First-principles data

Q: What does DFT (r2SCAN) give for the (110) surface of CsInH4 (Pnma)?
A: The surface energy γ is 0.1 J m-2.

Q: What does DFT (r2SCAN) give for the (101̄1) surface plane of NiAs-type BaO (remark: perhaps lowered by a distortion)?
A: The surface energy γ is 0.6 J m-2.